Computed values

[DFT (r2SCAN)] monoclinic (P21/c) Hf0.5Zr0.5O2 with Mg on 6.25% of the cation sites and compensating vacancies on 3.12% of the O sites, clamped to the polar phase's (111) plane at +2% biaxial strain, in its own lowest orientation, one quasi-random Hf15Zr15Mg2O62 cell (remark: not checked against measurements): calculated electronic band gap (counting any defect levels) = 4.2 eV
[HSE06 on r2SCAN+rVV10 geometries] wurtzite Al0.75Sc0.25N with Lu on 8.33% of the cation sites, stress-free, one quasi-random Al32Sc12Lu4N48 cell, uniform polarization reversal through the layered hexagonal structure: calculated electronic band gap (at the transition state) = 2.9 eV
[DFT (PBEsol)] a (100) superlattice of rutile TiO2 and SnO2, 5 and 1 cation planes in turn, stress-free, space group P2 (remark: not checked against measurements; the rutile cell can't hold a distortion that may lower it): calculated electronic band gap = 2.0 eV
[HSE06 on r2SCAN+rVV10 geometries] Pbca Hf₀.₅Zr₀.₅O₂ with 3.12% Ge cation-site substitution and 1.56% uncompensated O-site vacancies, zero external stress, random alloy modelled by one Zr₁₆Hf₁₅GeO₆₃ SQS (remark: not checked against measurements): calculated electronic band gap (counting any defect levels) = 3.9 eV
[HSE06 on r2SCAN+rVV10 geometries] Pca2₁ Hf₀.₅Zr₀.₅O₂ with 12.5% V on cation sites and 6.25% N on anion sites, cell relaxed to zero stress, single Hf₁₄Zr₁₄V₄O₆₀N₄ SQS, lowest-energy polarization inversion path found with no imposed uniformity, 32 f.u.: calculated electronic band gap (at the transition state) = 3.4 eV
[DFT (PBEsol)] AlN in the NaCl (B1) structure containing 8.33% magnesium and 8.33% silicon on the metal sites, zero external stress, random alloy modelled by one Al₄₀Mg₄Si₄N₄₈ SQS (remark: the same calculation in HSE06 missed its lab check): calculated electronic band gap (counting any defect levels) = 3.7 eV
[HSE06 on r2SCAN+rVV10 geometries] antipolar orthorhombic Hf₀.₅Zr₀.₅O₂ (Pbca) with 6.25 cat.% La, 3.12 cat.% Ge and charge-compensating oxygen vacancies (1.56% of O sites), zero external stress, random alloy modelled by one Zr₁₅Hf₁₄La₂GeO₆₃ SQS (remark: not checked against measurements): calculated electronic band gap (counting any defect levels) = 5.3 eV
[HSE06 on r2SCAN+rVV10 geometries] Pca2₁ Hf₀.₅Zr₀.₅O₂ with 6.25% Nb on cation sites and 3.12% N on anion sites, zero stress, single Hf₁₅Zr₁₅Nb₂O₆₂N₂ SQS, homogeneous polarization switching via Pbcm, O ions crossing the cation planes: calculated electronic band gap (at the transition state) = 4.6 eV